pristine Mo(110) compared with an amorphous Si3N4 surface carrying 4.3 NH2 and 4.3 NH groups per nm², initial uptake of bis(acetylacetonato)dioxomolybdenum after the inhibitor acetylacetone (enol) (100 Pa; a layer with a one-molecule gap in each cell wherever it stays), partial pressure of the precursor: 10 Pa
functional: transition-state theory on optB88-vdW//r2SCAN+rVV10 (no better than guessing on published processes)
remark: r2SCAN+rVV10 missed its lab check on sticking probabilities; first steps on ideal surfaces, not a film's selectivity; one patch of a glass that a learned potential made; the slab has a lower form; this approach missed its lab check on selectivity; uptake on Mo(110) may be too high; uptake on Si3N4 may be too low
log10 of the uptake rate on Mo(110) over that on Si3N4 (250 °C): 14.0
log10 of the uptake rate on Mo(110) over that on Si3N4 (350 °C): 12.8